Q: What does r2SCAN give for a Ga atom (bonded to 4 O; 2.89 Å from the defect) at an O vacancy holding two H (charge +2; as one H on metal and a hydroxyl; the missing O was bonded to 3 Ga; nearest metals Ga at 1.6 Å, Ga at 2.1 Å, Ga at 2.7 Å, Ga at 2.9 Å and In at 3.4 Å) in InGaZnO₄ (amorphous, quench rate = 3 K/ps) (remark: such values missed their lab check; a learned potential made the glass; includes a lasting rearrangement of the glass)?
A: The quadrupole coupling C_Q of ⁷¹Ga is 17.3 MHz and the field-gradient asymmetry η is 0.75.